Calculated properties

[transition-state theory on rev-vdW-DF2//r2SCAN+rVV10] pristine amorphous HfO2, reaction Ru(dmbd)(CO)3 → Ru(dmbd)(CO)2* + CO (Ru(dmbd)(CO)3 = tricarbonyl(2,3-dimethylbutadiene)ruthenium), at a gas pressure of 10 Pa, in a 1.19 nm² simulation cell (remark: this method missed its lab check on sticking probabilities; a lower path may exist; one patch of a glass that a learned potential made): log10 of the net rate per site in s⁻¹, ignoring competing reactions (150 °C) = -7.1, log10 of the net rate per site in s⁻¹, ignoring competing reactions (250 °C) = -6.3, log10 of the net rate per site in s⁻¹, ignoring competing reactions (350 °C) = -5.7, log10 of the net rate per site in s⁻¹, ignoring competing reactions (450 °C) = -5.2
[transition-state theory on rev-vdW-DF2//r2SCAN+rVV10] pristine TiN(100), reaction Ru(tmm)(CO)3 → Ru(tmm)(CO)2* + CO* (Ru(tmm)(CO)3 = tricarbonyl(trimethylenemethane)ruthenium) at a full inhibitor layer of phenol (bound by phenol → C6H5O* + ½ H2; 5.6 per nm²), less one molecule per cell,, at a gas pressure of 10 Pa, in a 1.78 nm² simulation cell (remark: not checked against measurements; from a constrained structure, not a true saddle; the final products' energy is unknown; with estimated vibrations): log10 of the net rate per site in s⁻¹, ignoring competing reactions (150 °C) = -50.1, log10 of the net rate per site in s⁻¹, ignoring competing reactions (250 °C) = -41.0, log10 of the net rate per site in s⁻¹, ignoring competing reactions (350 °C) = -34.7
[transition-state theory on r2SCAN+rVV10] bare W(110), reaction [C3H4F3S]* + Hf(NMe2)4 → NMe2* + [C3H4F3S]Hf(NMe2)3 (Hf(NMe2)4 = tetrakis(dimethylamido)hafnium) at a full inhibitor layer of CF3C2H4SH (bound by CF3C2H4SH → C3H4SF3* + ½ H2; 6.1 per nm²), less one molecule per cell,, 1.48 nm² cell, gas at 10 Pa (remark: not checked against measurements; an inhibitor lifts off the surface, over an unknown barrier; from a constrained structure, not a true saddle; the final products' energy is unknown; the reference layer relaxed to a lower form; with estimated vibrations): log10 of the net rate per site in s⁻¹, ignoring competing reactions (150 °C) = -82.8, log10 of the net rate per site in s⁻¹, ignoring competing reactions (250 °C) = -68.3, log10 of the net rate per site in s⁻¹, ignoring competing reactions (350 °C) = -58.4
[transition-state theory on r2SCAN+rVV10] bare Cu(111) surface, reaction Ru(tmm)(CO)3 → Ru(tmm)(CO)2* + CO* (Ru(tmm)(CO)3 = tricarbonyl(trimethylenemethane)ruthenium) at a full inhibitor layer of butanethiol (bound by BuSH → C4H9S* + ½ H2; 6.1 per nm²), at a gas pressure of 10 Pa, in a 1.48 nm² simulation cell (remark: not checked against measurements; a structure isn't fully relaxed; a surface atom is drawn up, over an unknown barrier; from a constrained structure, not a true saddle; the final products' energy is unknown; the inhibitors move aside, over an unknown barrier; with estimated vibrations): log10 of the net rate per site in s⁻¹, ignoring competing reactions (150 °C) = -49.0, log10 of the net rate per site in s⁻¹, ignoring competing reactions (250 °C) = -39.9, log10 of the net rate per site in s⁻¹, ignoring competing reactions (350 °C) = -33.6
[transition-state theory on optB88-vdW//r2SCAN+rVV10] bare Ru(0001), reaction Hf(NMe2)4 → C8H23HfN4* + H* (by C-H scission; Hf(NMe2)4 = tetrakis(dimethylamido)hafnium) at a full inhibitor layer of 1-octanethiol (bound by OctSH → C8H17S* + ½ H2; 5.7 per nm²), 1.57 nm² cell, gas at 10 Pa (remark: not checked against measurements; a structure isn't fully relaxed; from a constrained structure, not a true saddle; the final products' energy is unknown; the inhibitors move aside, over an unknown barrier; with estimated vibrations): log10 of the net rate per site in s⁻¹, ignoring competing reactions (150 °C) = -71.5, log10 of the net rate per site in s⁻¹, ignoring competing reactions (250 °C) = -59.1, log10 of the net rate per site in s⁻¹, ignoring competing reactions (350 °C) = -50.7
[transition-state theory on r2SCAN+rVV10] methylated amorphous SiO2 (a model of SiOCH), with 2.8 Si-CH3 and 1.4 OH per nm², carrying the product of O-H* + CoCp2 → O-Co(C5H5)* + CpH, reaction Co(C5H5)* + H2 → CoH* + CpH, at a gas pressure of 10 Pa, in a 1.45 nm² simulation cell (remark: not checked against measurements; a spin crossing wasn't calculated; one patch of a glass that a learned potential made; the precursor's own reaction is doubtful; the product can fall back, so it assumes a further step that takes 1 s; the slab may have a lower form): log10 of the net rate per site in s⁻¹, ignoring competing reactions (150 °C) = -15.6, log10 of the net rate per site in s⁻¹, ignoring competing reactions (250 °C) = -13.0, log10 of the net rate per site in s⁻¹, ignoring competing reactions (350 °C) = -9.8, log10 of the net rate per site in s⁻¹, ignoring competing reactions (450 °C) = -7.5
[transition-state theory on ωB97M-V//r2SCAN+rVV10] β-Si3N4(0001) with 6.0 OH and 6.0 NH per nm², carrying the product of Ru(chd)(CO)3 → Ru(chd)(CO)2* + CO, reaction Ru(chd)(CO)2* + H2 → RuH(CO)2(chd·H)* (and then RuC8H10O2 leaves to the gas), at a gas pressure of 10 Pa, in a 1.50 nm² simulation cell (remark: not checked against measurements; a higher saddle may lie on the way; a lower path may exist; an unconfirmed saddle; an upper limit; the adsorbed and transition states count from slightly different forms of the surface; the reference surface relaxed to a lower form; the saddle may be that of another motion; the slab has a lower form; with estimated vibrations): log10 of the net rate per site in s⁻¹, ignoring competing reactions (150 °C) = -8.1, log10 of the net rate per site in s⁻¹, ignoring competing reactions (250 °C) = -5.9, log10 of the net rate per site in s⁻¹, ignoring competing reactions (350 °C) = -4.5, log10 of the net rate per site in s⁻¹, ignoring competing reactions (450 °C) = -3.4
[transition-state theory on r2SCAN+rVV10] Mo(110), with half a layer of O in threefold hollows (2×1), reaction [C4H9S]* + HfCl4 → Cl* + [C4H9S]HfCl3* at a full inhibitor layer of butanethiol (bound by BuSH → C4H9S* + ½ H2; 5.0 per nm²), less one molecule per cell,, 1.82 nm² cell, gas at 10 Pa (remark: not checked against measurements; from a constrained structure, not a true saddle; the product can fall back, so it assumes a further step that takes 1 s; the reference layer relaxed to a lower form; the top may be a constrained point on the way into the layer; with estimated vibrations): log10 of the net rate per site in s⁻¹, ignoring competing reactions (150 °C) = -0.4, log10 of the net rate per site in s⁻¹, ignoring competing reactions (250 °C) = -0.5, log10 of the net rate per site in s⁻¹, ignoring competing reactions (350 °C) = -1.3